DFT results

Within ωB97M-V/SMD//B3LYP-D4, the intermediate in the aqueous oxidation of the Ge-H bond of Ge(GeH3)F2-H (a cluster model of germanium) by peracetic acid (3 further explicit waters, etchant at 1 mol/L, multistep oxidation; at this point: adduct) is found to have a Ge(central)–H(leaving) Wiberg index of 0.89, an intrinsic atomic orbital partial charge on the central germanium atom of 1.11 e, a leaving H atom charge (IAO) of -0.11 e and a Ge-O Wiberg bond order (new bond) of 0.37.
Within ωB97M-V/SMD//B3LYP-D4, the transition state in the aqueous oxidation of the Ge-H bond of GeH(SiH3)2-H (a cluster model of SiGe) by peracetic acid with HF (3 further explicit waters, etchant at 1 mol/L, its parts already together, one-step oxidation; at this point: Ge-O forms, H-O forms, Ge-H breaks, O-O breaks and 2 H transfers) (remark: probably too high, as this functional overestimates saddles with a long O-O bond) is found to have a Ge(central)–H(leaving) Wiberg index of 0.67, an intrinsic atomic orbital partial charge on the central germanium atom of 0.10 e, a leaving H atom charge (IAO) of 0.02 e and a Wiberg bond index (WBI) for the incipient Ge–O bond of 0.11.